Calculated properties

According to HSE06, fcc Zr has an electronic density of states near the Fermi level (within about 0.4 eV) of 1.184 states/eV per atom.
At the r2SCAN+D3(BJ) level, ZnS₂C₂Se₆F₆ [R-3] (pressure: 6 GPa) shows an electronic density of states near the Fermi level (within about 0.4 eV) of 0.089 states/eV per atom.